optB88-vdW predicts that a neutral Si-on-Ge antisite in Zn2GeSiN4 [Pm] (32-atom cell, from the pure elements) (remark: doubtful: it includes the strain energy of another functional's geometry) has an energy of formation of -2.3 eV.
r2SCAN gives the neutral H interstitial (H_i) in cubic Ba2MgBiO6 [Fm-3m] (30-atom supercell, referenced to the pure elements) an energy of formation of -2.0 eV.
HSE06 gives the neutral H interstitial (H_i) in orthorhombic TaNbMoAl9 [Fmm2] (36-atom supercell, referenced to the pure elements) (remark: doubtful: it includes the strain energy of another functional's geometry) an energy of formation of 1.2 eV.
PBEsol predicts that a neutral Sc-on-Pd antisite (next to 8 Pd and 4 Sc) in LaScPd6 [P4/mmm] (32-atom cell, from the pure elements) (remark: doubtful) has an energy of formation of -0.9 eV.
HSE06 gives a neutral Ga monovacancy (V_Ga) in triclinic GaPOS3 [P1] (36-atom supercell, referenced to the pure elements) an energy of formation of 4.9 eV.
PBEsol predicts that neutral antisite Mg on the Ga sublattice (Mg_Ga) (3-fold site) in monoclinic Mg2La3Ga9 [C2/m] (28-atom supercell, referenced to the pure elements) has an energy of formation of 0.7 eV.
SevenNet-l3i5 (machine-learned potential) gives neutral antisite Al on the Ni sublattice (Al_Ni) in rhombohedral CoNi2CuAl4 [R-3m] (32-atom supercell, referenced to the pure elements) an energy of formation of 1.8 eV.
rVV10 predicts that a neutral Mo monovacancy (V_Mo) (site 2 of 2) in orthorhombic WTiMo2Se8 [Pmm2] (24-atom supercell, referenced to the pure elements) has an energy of formation of 4.2 eV.
LDA predicts that a neutral Se monovacancy (V_Se) in orthorhombic Zn4S2SeTe [Pmm2] (32-atom supercell, referenced to the pure elements) (remark: doubtful: it includes the strain energy of another functional's geometry) has an energy of formation of 3.7 eV.
PBEsol gives a neutral Ga monovacancy (V_Ga) (site 1 of 4) in tetragonal Y2AgGa9 [P4/mmm] (24-atom supercell, referenced to the pure elements) an energy of formation of 0.5 eV.
PBEsol predicts that a neutral Te monovacancy (V_Te) in tetragonal Ti4BTe2 [I4/m] (28-atom supercell, referenced to the pure elements) has an energy of formation of 3.5 eV.
r2SCAN+D3(BJ)-ATM gives a neutral F vacancy (site 3 of 3) in a sheet of MgSb2F8 (33-atom cell, from the pure elements) an energy of formation of 4.9 eV.